{"formula": "C24H26N4O6S2", "sg": "#2", "xc": "r²SCAN+rVV10 shifted to the HSE06 gap", "calculated absorption onset energy minus bandgap [eV]": 0.07, "threshold energy for direct absorption of 10 per micrometer [eV]": 2.68, "direct-transition absorption coefficient α(589 nm) [per μm]": 0.00, "η_max of an ideal 0.5 μm thick solar cell (direct transitions only) [%]": 8.5}